Simulation summary

Compound  Space group  Case  Functional  Result
TlI-type SSn  -  uniaxial [010] strain of -0.8%  TASK  median energy of the optical transitions 3.682 eV
hexagonal WSi2  P6222  +2% uniaxial strain along [0001]  SCAN  median energy of the optical transitions 3.614 eV; energy relative to the unstrained cell 5.611 meV/atom; uniaxial stress, positive in tension 6.530 GPa
trigonal InSiTe3  #162  +1.5% [11-20]/[1-100] shear strain  r2SCAN+D3(BJ)  median energy of the optical transitions 3.610 eV; energy relative to the unstrained cell 0.614 meV/atom; shear stress 0.420 GPa
cubic Rn  #225  -  HLE16  median energy of the optical transitions 11.32 eV